Computed values

## Cs3Cu3Mg2CdTe6 [F222]
HSEsol results
formation energy from the elements: -0.84 eV atom⁻¹

## KTiAs2 [P63/mmc]
r2SCAN results
formation energy from the elements: -0.67 eV atom⁻¹

## ZnNi3O4 [Pm-3m]
r²SCAN+U results
formation energy from the elements: -1.32 eV atom⁻¹

## Ag2HgSiSe4 [Pc]
r²SCAN+rVV10 results
formation energy from the elements: -0.30 eV atom⁻¹